Computed values

Compound, Symmetry, Functional, Volume per atom [Å³ per atom]
KSrRh₃PtBi₄, "P4/nmm, No. 129", r2SCAN+rVV10, 25